Calculated properties

Task: estimate the GGA-PBEsol result for BAsS4 (I-4).
Answer: crystal density 2.97 g/cc